Calculations on CeEuCuTeSe2 in Cmcm with r2SCAN+rVV10 yield an energy above hull (E_hull) of 54 meV/atom, an energy of cohesion of 4.76 eV atom⁻¹ and a crystal density of 6.44 g cm⁻³.